DFT results

r2SCAN gives the (10-11) surface of OsPt₄ intermetallic [R-3m, #166] (film thickness 9.5 Å) an average DOS within approximately ±0.2 eV of the Fermi level of 1.190 states/eV per atom.
LDA gives the (0001) surface of FeCo₂ intermetallic [P-3m1, #164] (film thickness 18.5 Å) an average DOS within approximately ±0.2 eV of the Fermi level of 1.415 states/eV per atom, an electron spin polarization in an energy window around EF of -48.85 % and a highest spin magnetic moment among all atomic sites of 2.290 μ_B.